| Compound | Space group | Case | Method | Remark | Result |
|---|---|---|---|---|---|
| Ag6SnSb | P4/mmm | - | HSEsol | - | density of states within about 0.4 eV of the Fermi level 0.236 states/eV per atom |
| alpha-cristobalite GeO2 | - | Ir_{Ge}, 1/8 substitution | DFT (PBEsol) | doubtful | substitution energy 5.92 eV |